{"formula": "InGaZnO4 in the amorphous phase", "case": "In atom (bonded to 6 O; 3.51 Å from the defect) at an O vacancy holding one H (charge -1; as H on metal; the missing O was bonded to 1 In, 1 Ga and 2 Zn; nearest metals Ga at 2.0 Å, In at 2.1 Å, Zn at 2.3 Å, Zn at 2.4 Å and In at 3.6 Å)", "xc": "r²SCAN", "remark": "not checked against measurements; a learned potential made the glass; it may ionize in a larger cell; metals trap two of the electrons, and in HSE06 such forms are almost never as stable as charge +1; without the cell's charged background, about 0.2 eV higher per unit of positive charge; with the core hole its sign may differ", "initial-state In 1s binding-energy shift (relative to its element's mean in the defect-free film) [eV]": -0.05, "initial-state In 1s binding-energy shift (relative to the same atom without the defect) [eV]": 0.09}